formula & symmetry & system & functional & remark & result \\
\hline
caesium hexachloroantimonate (CsSbCl$_{6}$) & R-3, no. 148 & biaxial ε$_{∥}$ = +2.4%, (0001) plane & LDA & - & energy relative to the unstrained cell 3.670 meV/atom; mean in-plane stress, positive in tension 0.837 GPa \\
Si$_{5}$C$_{3}$SnGe & Cm, no. 8 & - & SevenNet-l3i5 (machine-learned potential) & - & formation energy 0.14 eV per atom \\
GaInSb$_{2}$O$_{8}$ & P-1, no. 2 & - & PBEsol & - & formation energy -1.60 eV per atom \\
davemaoite (monocalcium silicate) & Pm-3m, no. 221 & -1% [001] uniaxial strain & HSE06 & without LO-TO splitting & highest zone-center phonon 777 cm⁻¹ \\